hexagonal Cu₂GaBi (space group P-6m2)
functional: GGA-PBEsol
remark: without LO-TO splitting
highest optical phonon frequency at Γ: 247 1/cm

cubic LiBeIrCu (space group F-43m)
functional: SevenNet-l3i5 (machine-learned potential)
remark: without LO-TO splitting
highest optical phonon frequency at Γ: 568 1/cm

In3TeSeS (space group Cm)
functional: PET-MAD-S 1.6+D3(BJ) (machine-learned potential)
remark: without LO-TO splitting
highest optical phonon frequency at Γ: 297 1/cm

orthorhombic ZrTiSi₂ (space group Pmn2₁)
functional: PET-MAD-S 1.6 (machine-learned potential)
remark: without LO-TO splitting
highest optical phonon frequency at Γ: 418 1/cm

orthorhombic Pt₂GeSi (space group Pmn2₁)
functional: MACE-MPA-0 (machine-learned potential)
remark: without LO-TO splitting
highest optical phonon frequency at Γ: 355 1/cm

hexagonal HfMoN₂ (space group P-6m2)
functional: r²SCAN
remark: without LO-TO splitting
highest optical phonon frequency at Γ: 491 1/cm

Ge5SSe2Te2 (space group Cm)
functional: PET-OMat-S (machine-learned potential)
remark: without LO-TO splitting
highest optical phonon frequency at Γ: 236 1/cm

trigonal PtCrSb₂ (space group P-3m1)
functional: GGA-PBEsol
remark: without LO-TO splitting
highest optical phonon frequency at Γ: 243 1/cm

hexagonal WSiC₂ (space group P6₃mc)
functional: PET-OMat-S (machine-learned potential)
remark: without LO-TO splitting
highest optical phonon frequency at Γ: 802 1/cm

BaSbCl (space group Cc)
functional: PET-OMAD-S (machine-learned potential)
remark: without LO-TO splitting
highest optical phonon frequency at Γ: 141 1/cm

monoclinic ZrTiGe₂Si₂ (space group C2)
functional: PET-MAD-S 1.6 (machine-learned potential)
remark: without LO-TO splitting
highest optical phonon frequency at Γ: 367 1/cm

trigonal NbSiC₂ (space group P3m1)
functional: PET-OMat-S (machine-learned potential)
remark: without LO-TO splitting
highest optical phonon frequency at Γ: 769 1/cm

trigonal SnSi₅C₆ (space group P31m)
functional: GGA-PBE
remark: without LO-TO splitting
highest optical phonon frequency at Γ: 847 1/cm

hexagonal Ga₂TeSe (space group P6₃mc)
functional: PBE+D3(BJ)
remark: without LO-TO splitting
highest optical phonon frequency at Γ: 294 1/cm

rhombohedral zinc silicon nitride (space group R3m)
functional: GGA-PBE
remark: without LO-TO splitting
highest optical phonon frequency at Γ: 985 1/cm

orthorhombic W₃Ag₂ (space group Fmmm)
functional: MACE-MPA-0 (machine-learned potential)
remark: without LO-TO splitting
highest optical phonon frequency at Γ: 147 1/cm

monoclinic In₆P₅As (space group Cm)
functional: GGA-PBEsol
remark: without LO-TO splitting
highest optical phonon frequency at Γ: 334 1/cm

PdNiAlBi (space group Pmn21)
functional: PET-OMat-S (machine-learned potential)
remark: without LO-TO splitting
highest optical phonon frequency at Γ: 278 1/cm

orthorhombic TaNbP₂ (space group Imm2)
functional: GGA-PBE
remark: without LO-TO splitting
highest optical phonon frequency at Γ: 390 1/cm

orthorhombic Cd₄HgTe₅ (space group Imm2)
functional: GGA-PBE
remark: without LO-TO splitting
highest optical phonon frequency at Γ: 145 1/cm

rhombohedral PbCdSeTe (space group R3m)
functional: DFT-LDA
remark: without LO-TO splitting
highest optical phonon frequency at Γ: 135 1/cm

orthorhombic FeCoPt₂ (space group Pmmm)
functional: MACE-MPA-0 (machine-learned potential)
remark: without LO-TO splitting
highest optical phonon frequency at Γ: 207 1/cm

trigonal SnSiC₂ (space group P3m1)
functional: GGA-PBE
remark: without LO-TO splitting
highest optical phonon frequency at Γ: 831 1/cm

orthorhombic IrCo₂Ag (space group Pmmm)
functional: SevenNet-l3i5 (machine-learned potential)
remark: without LO-TO splitting
highest optical phonon frequency at Γ: 214 1/cm